Computed values

At the LAK level, HfGe (P21/m) shows a density of electronic states g(E) within roughly 0.4 eV on either side of the Fermi level of 0.323 states/eV per atom.
According to r²SCAN+rVV10, VCrB4 (Pmmm) has a density of electronic states g(E) within roughly 0.4 eV on either side of the Fermi level of 0.358 states/eV per atom, an electron spin polarization in an energy window around E_F of 4.88 %, a highest spin moment of any atom of 1.963 Bohr magnetons and a ΔH_mix relative to VB2 (P6/mmm) and CrB2 (P6/mmm) of 1.136 meV per atom.
At the LDA level, MgZn2Al3 (P2/m) shows a density of electronic states g(E) within roughly 0.4 eV on either side of the Fermi level of 0.341 states/eV per atom.
At the r²SCAN+SOC level, Ta3AlC2 (P63/mmc) (+1.5% uniaxial strain along [1-100]) shows a density of electronic states g(E) within roughly 0.4 eV on either side of the Fermi level of 0.188 states/eV per atom, a ΔE vs. the undeformed cell of 3.666 meV per atom and a uniaxial stress (tension positive) of 5.824 GPa.
According to LDA, PbGe13 (I-4m2) has a density of electronic states g(E) within roughly 0.4 eV on either side of the Fermi level of 0.080 states/eV per atom.
According to vdW-DF3-opt2, Ti2CuAl2 (I4mm) has a density of electronic states g(E) within roughly 0.4 eV on either side of the Fermi level of 0.707 states/eV per atom.
According to LDA, MgZnTe2 (P-31m) has a density of electronic states g(E) within roughly 0.4 eV on either side of the Fermi level of 0.278 states/eV per atom.
At the r2SCAN level, Sc5Nb2O12 (C2/m) (-1% (100) biaxial strain) shows a density of electronic states g(E) within roughly 0.4 eV on either side of the Fermi level of 0.058 states/eV per atom, a ΔE vs. the undeformed cell of 1.976 meV per atom and an average in-plane stress (σ_xx + σ_yy)/2 (tensile > 0) of -2.832 GPa.
According to r²SCAN+rVV10, Sn7Ge4Si (P3m1) has a density of electronic states g(E) within roughly 0.4 eV on either side of the Fermi level of 0.097 states/eV per atom.
According to LAK, Ta2VN3 (P-62c) has a density of electronic states g(E) within roughly 0.4 eV on either side of the Fermi level of 0.215 states/eV per atom.
According to HSE06, SrMg2PtSn (Fmm2) has a density of electronic states g(E) within roughly 0.4 eV on either side of the Fermi level of 0.405 states/eV per atom.
At the HISS level, VRuCo2 (P4/mmm) shows a density of electronic states g(E) within roughly 0.4 eV on either side of the Fermi level of 0.490 states/eV per atom and a maximum phonon frequency at Γ (simulation cell) of 326.4 1/cm.
According to MVS, Ni2VSi3 (P-4m2) has a density of electronic states g(E) within roughly 0.4 eV on either side of the Fermi level of 0.612 states/eV per atom.
At the PBEsol level, Ti6W3NiPd2 (Immm) shows a density of electronic states g(E) within roughly 0.4 eV on either side of the Fermi level of 0.618 states/eV per atom, a G_H of 84.25 GPa, a VRH Young's modulus of 220.8 GPa, a maximum phonon frequency at Γ (simulation cell) of 304.8 1/cm, a ΔH_mix relative to Ti2WNi (Fm-3m) and Ti2WPd (Fm-3m) of 1.426 meV per atom and a ν_VRH of 0.310.
At the mBEEF level, NbPt (Pmma) shows a density of electronic states g(E) within roughly 0.4 eV on either side of the Fermi level of 0.797 states/eV per atom.
At the r2SCAN level, Zr2Nb (Cmcm) shows a density of electronic states g(E) within roughly 0.4 eV on either side of the Fermi level of 1.232 states/eV per atom, a directionally averaged bare plasma frequency of 4.132 eV and a mean ρ_0 × λ over crystal directions of 10.57 10⁻¹⁶ Ω m².
At the rev-vdW-DF2 level, SrIrIn2 (Cmcm) shows a density of electronic states g(E) within roughly 0.4 eV on either side of the Fermi level of 0.526 states/eV per atom.
According to PBEsol, Y6SbAs3Se2 (C2) has a density of electronic states g(E) within roughly 0.4 eV on either side of the Fermi level of 0.289 states/eV per atom.
At the PBEsol+SOC level, Ru2Co3 (C2/m) shows a density of electronic states g(E) within roughly 0.4 eV on either side of the Fermi level of 1.292 states/eV per atom, a highest spin moment of any atom of 1.673 Bohr magnetons and a largest orbital moment magnitude on any atom of 0.074 Bohr magnetons.
At the HISS level, BaRh2GeAs (Fmm2) shows a density of electronic states g(E) within roughly 0.4 eV on either side of the Fermi level of 0.316 states/eV per atom.
At the HISS+SOC level, Zr8FeNiCo2 (P422) shows a density of electronic states g(E) within roughly 0.4 eV on either side of the Fermi level of 0.658 states/eV per atom and a ΔH_mix relative to Zr4FeCo (I422) and Zr4NiCo (I422) of 7.871 meV per atom.
At the AM05 level, MgSn2As2 (C2/m) shows a density of electronic states g(E) within roughly 0.4 eV on either side of the Fermi level of 0.282 states/eV per atom.
At the PBEsol level, Nb6Mo5W (Imm2) shows a density of electronic states g(E) within roughly 0.4 eV on either side of the Fermi level of 0.688 states/eV per atom, a G_H of 84.99 GPa, a VRH Young's modulus of 227.6 GPa, a maximum phonon frequency at Γ (simulation cell) of 259.5 1/cm, a ΔH_mix relative to NbW (Fd-3m) and NbMo (Fd-3m) of -0.381 meV per atom and a ν_VRH of 0.339.
According to r2SCAN, Ta6W4CuRh (I4/mmm) has a density of electronic states g(E) within roughly 0.4 eV on either side of the Fermi level of 0.695 states/eV per atom, a maximum phonon frequency at Γ (simulation cell) of 206.7 1/cm and a ΔH_mix relative to Ta3W2Cu (P4/mmm) and Ta3W2Rh (P4/mmm) of 4.646 meV per atom.
At the PBEsol level, Ga2AlN2As (P3m1) (pressurized to 6 GPa) shows a density of electronic states g(E) within roughly 0.4 eV on either side of the Fermi level of 0.148 states/eV per atom.
According to rev-vdW-DF2, Y4AsBiSb2 (Cmmm) has a density of electronic states g(E) within roughly 0.4 eV on either side of the Fermi level of 0.179 states/eV per atom.
At the HSE12 level, Fe3GaPb2 (P6/mmm) shows a density of electronic states g(E) within roughly 0.4 eV on either side of the Fermi level of 0.358 states/eV per atom and a highest spin moment of any atom of 3.216 Bohr magnetons.
According to r²SCAN+D3(BJ), MoSi5Sn6 (P3m1) has a density of electronic states g(E) within roughly 0.4 eV on either side of the Fermi level of 0.139 states/eV per atom, an electron spin polarization in an energy window around E_F of 34.45 % and a highest spin moment of any atom of 2.042 Bohr magnetons.
According to SG4, V2H (I41/amd) has a density of electronic states g(E) within roughly 0.4 eV on either side of the Fermi level of 0.720 states/eV per atom.
At the rVV10 level, Sn2Mo2SSe7 (P3m1) shows a density of electronic states g(E) within roughly 0.4 eV on either side of the Fermi level of 0.373 states/eV per atom.
At the r2SCAN level, TiNbB4 (Pmma) (2/2 superlattice) shows a density of electronic states g(E) within roughly 0.4 eV on either side of the Fermi level of 0.257 states/eV per atom.
At the PBEsol level, V4WCr (P4/mmm) shows a density of electronic states g(E) within roughly 0.4 eV on either side of the Fermi level of 1.185 states/eV per atom and a maximum phonon frequency at Γ (simulation cell) of 296.6 1/cm.